## MgZnSe2 [P-4m2, No. 115], Sn-on-Zn substitution, an ordered alloy
HSE06 results
remark: the host's gap may be too narrow
transition level above valence band (+2/+1): 1.33 eV
transition level below conduction band (+2/+1): 1.61 eV
transition level above valence band (+1/0): 1.63 eV
transition level below conduction band (+1/0): 1.31 eV

## *CH3CH2OH → *CH3CHOH + *H on Rh(111) predosed with fluorine to 9.9 atoms nm⁻², 1.01 nm² cell
optB88-vdW//rev-vdW-DF2 results
remark: not checked against measurements; includes a transfer of charge that depends on the cell, and is probably overstated
reaction energy (each species adsorbed separately): -0.25 eV

## N2 on O/Ru(0001) at an O precoverage of 9.8 atoms/nm², 1.02 nm² cell
r2SCAN+rVV10//rev-vdW-DF2 results
remark: the same calculation in rev-vdW-DF2 missed its lab check on clean surfaces
adsorption energy (negative if bound): -0.71 eV
change in adsorption energy from the clean surface (positive if weaker): 0.13 eV

## hydroxyl-covered anatase TiO2(001) with a terminal OH density of 4.7 × 10¹⁴ cm⁻², O atom (in C12H21O2Ti; bonded to C and Ti; accepting an H bond from O; one of 2 alike) of the adsorbed product of the step O-H* + Ti(C5Me5)(OMe)3 → O-Ti(C5Me5)(OMe)2* + MeOH, coverage 0.78 per nm²
HSE06 ΔSCF on r2SCAN+rVV10 geometries results
remark: its lab check passed, but had no case like this; the real surface's full reconstruction is left out; the product may have lower forms
core-level O 1s binding energy (from the vacuum level of the adsorbate-free surface, calibrated to one measured line): 536.37 eV
core-level O 1s binding-energy shift (relative to the substrate's own line): 0.62 eV

## amorphous oxide with a metal composition of In:Ga:Zn = 2:1:3, O atom (neighbours Ga at 1.92 Å (which has 4 O), In at 2.24 Å (5 O), In at 2.24 Å (6 O), In at 2.27 Å (6 O); 1.68 Å from the defect) at an O vacancy with one H 3.7 Å away (charge +1; as H on metal; the missing O was bonded to 3 In and 2 Zn; the metals nearest to the vacant site are Zn at 2.2 Å, In at 2.2 Å, In at 2.3 Å, In at 2.5 Å and Zn at 2.5 Å)
HSE06 ΔSCF on r2SCAN geometries results
remark: not checked against measurements; a learned potential made the glass; without the cell's charged background, about 0.2 eV higher per unit of positive charge
core-level O 1s binding-energy shift (relative to its element's mean in the defect-free film): 0.14 eV

## SiO2/4H-SiC(1-100), Si atom (bonded to 3 O at 1.63 to 1.64 Å; 1.5 Å from the defect's centre; 4.1 Å into the amorphous SiO2 from the interface) at an O vacancy (charge 0; 4.6 Å into the amorphous SiO2 from the interface) in a stack
PBEsol ΔSCF on HSE06 geometries results
remark: atoms' shifts narrowly missed their lab check; one small model of the interface; the frozen core made Si's shifts 12% too large in test molecules; includes this model's interface dipole
core-level Si 2p binding-energy shift (relative to the mean line inside the 4H-SiC without the defect): 1.79 eV
initial-state part of the Si 2p shift (relative to the mean line inside the 4H-SiC without the defect): 1.14 eV
final-state (screening) part of the Si 2p shift (relative to the mean line inside the 4H-SiC without the defect): 0.65 eV

## MoSi2 [I4/mmm, No. 139], brittle cleavage along a (001) sheet of Sb solutes occupying Si lattice sites, C11b structure, 2.44 Sb per nm² or 1 per 4 primitive cells of the plane, neutral cell, cut between atomic planes 1.33 Å apart, with Si outermost on both sides
r²SCAN results
rigid separation energy (at a rigid opening of 0.25 Å): 0.351 J/m²
rigid separation energy (at a rigid opening of 0.45 Å): 0.910 J/m²
rigid separation energy (at a rigid opening of 0.57 Å): 1.283 J/m²
rigid separation energy (at a rigid opening of 0.65 Å): 1.533 J/m²
rigid separation energy (at a rigid opening of 0.9 Å): 2.270 J/m²
rigid separation energy (at a rigid opening of 1.4 Å): 3.287 J/m²

## Al(CH3CH(CH2)CH3)(ads) + H(ads) → Al(ads) + CH3CH(CH3)CH3(ads) on NiAl(100) (Al termination)
optB88-vdW//rev-vdW-DF2 results
remark: the same calculation in rev-vdW-DF2 missed its lab check
activation barrier from the separately adsorbed reactants: 1.97 eV

## Sb2Te3, recoiling Te atom, tetradymite structure, bonded to 6 Sb, 140-atom cell at 0 K, at r2SCAN+rVV10's lattice, kicked about 3° off [11-20], 45° from pointing at a bonded neighbour, on a line that passes 0.2 Å from the Te atom 4.3 Å ahead
r2SCAN molecular dynamics results
remark: not checked against measurements; may depend on the cell's size, as an interstitial ended nearer an image of its vacancy; from the kinematics of one head-on collision with a free atom
minimum H ion energy to give the threshold recoil (for any lasting damage): 694 eV
minimum He ion energy to give the threshold recoil (for any lasting damage): 183 eV
minimum B ion energy to give the threshold recoil (for any lasting damage): 75.0 eV
minimum F ion energy to give the threshold recoil (for any lasting damage): 47.9 eV
minimum Ar ion energy to give the threshold recoil (for any lasting damage): 29.7 eV
minimum As ion energy to give the threshold recoil (for any lasting damage): 23.2 eV

## transition state for gas-phase ligand exchange between IrCl(CO)3 and Si2H6 to give IrH(CO)3 and SiH3SiH2Cl, singlet path, step 2 of 2
ωB97X-D3(BJ) results
Si-Cl distance (bond that the reaction forms): 2.28 Å
Si-Cl Mayer bond order (bond that the reaction forms): 0.76

## GaAlAs2 (P-4m2) with Zn on 6.25% of the Ga sites (6.8×10²⁰ cm⁻³), ordered alloy, periodic array of neutral dopants, at the undoped r2SCAN lattice, no spin-orbit coupling
HSE06 on r2SCAN geometries results
remark: not checked against measurements
band velocity relative to the undoped band's (corrected for the array's band folding, at the Fermi surface): 0.99
spectral weight kept by the unfolded band (at the Fermi surface): 96 %
share of the band on Zn (at the Fermi surface): 2.1 %
share of the band on the replaced atom before doping (at the Fermi surface): 0.9 %

## beta-Ga2O3 [C2/m, No. 12], H at an interstitial site neighboring a Ti-on-Ga substitution, on the Ga site with 6 O neighbours at a mean 2.00 Å, net spin 0 μB at charge +2 and 1 μB at charge +1, in a metastable form at charge +1
HSE06 results
remark: the pair isn't bound at some charges
mass-weighted displacement ΔQ between the charge states (+2/+1): 1.54 amu^½ Å
largest displacement of an atom between the charge states (+2/+1): 0.12 Å

## amorphous oxide with a metal composition of In:Ga:Zn = 2:1:2, Zn atom (bonded to 5 O; 2.49 Å from the defect) at interstitial H (charge +1; as a hydroxyl; nearest metals Zn at 2.3 Å, Ga at 2.5 Å, Zn at 2.5 Å, In at 2.7 Å and Ga at 2.9 Å)
LAK on r2SCAN geometries results
remark: such values missed their lab check; a learned potential made the glass
quadrupole coupling C_Q of ⁶⁷Zn: 28.4 MHz

## dangling bond on an N atom bonded to two Si, near the Si3N4–Si(001) interface, 3.0 Å into the amorphous Si3N4 from interface 1, total charge 0, reaction: N-H → bare N + H on a nearby anion
HISS + transition-state theory with a kT/h prefactor results
remark: one path at one site in one model; not checked against measurements
log10 of the zero-point-corrected forward rate per second (at 125 °C): -12.7
log10 of the zero-point-corrected forward rate per second (at 400 °C): -2.0
log10 of the zero-point-corrected reverse rate per second (at 125 °C): -0.6
log10 of the zero-point-corrected reverse rate per second (at 400 °C): 5.2

## GaN(10-10) terminated with one F per top Ga and one H per top N, after adsorption of 6.1 HF per nm², 0.99 nm² cell
HSE06//r2SCAN+rVV10 results
remark: a rebuilt layer, which a real surface needn't reach
shift of the vacuum level from the unmodified surface (against the potential deep in the slab): 0.75 eV

## amorphous InGaZnO4 (a-InGaZnO4), metal with a share of the trapped electrons at an O vacancy holding one H (charge -1; with two electrons trapped on metals)
LAK ΔSCF on r2SCAN geometries results
remark: not checked against measurements; a learned potential made the glass; some sites may ionize in a larger cell; some sites aren't minima in HSE06; some sites include a lasting rearrangement of the glass; most sites are probably less stable than at charge +1
scatter (1σ) of the core-level Ga 2p binding-energy shift (over 36 sites where that is Ga): 0.28 eV